Calculated properties

crystal; case; method; remark; ¹¹⁵In nuclear quadrupole coupling constant (C_Q) [MHz]
low-density a-InGaZnO₄ (ρ = 4.75 g/cm³); In atom (bonded to 4 O at 1.98 to 2.12 Å), defect-free, quenched sample 4; r2SCAN with semicore states; "such values missed their lab check, which had only other elements; a learned potential made the glass"; -362